Computed values

O-Si(IV)-O pathway for oxygen transport in amorphous SiO2 (structure A, around site 3, 119° and 126° Si-O-Si linkages)
functional: PET-MAD (a learned potential)
energy change ΔE of the diffusion jump: -0.605 eV
migration energy: 1.45 eV

S migration path Sn(on Si1+)-Se(on O)-Ge(on Si4+) (SiO2/Si(111) interface, model C, across #20, Si-O-Si 135 deg)
functional: hybrid DFT (HSE06)
energy change ΔE of the diffusion jump: -0.134 eV
migration energy: 0.255 eV

Be hopping along O-Si⁴⁺-O at a Si(001)/SiO2 interface, model B (around 9: Si-O-Si 137° and 151°) at +5.0% strain
functional: r²SCAN (CP2K, on a learned potential's structure)
energy change ΔE of the diffusion jump: -0.723 eV
migration energy: 1.36 eV

Si²⁺–B_O–Si⁴⁺ jump of N across site 32 (∠Si–O–Si = 168°) in model B of the Si(001)/SiO2 interface at a strain of +7.0%
functional: PET-MAD (a learned potential)
energy change ΔE of the diffusion jump: -0.306 eV
migration energy: 2.55 eV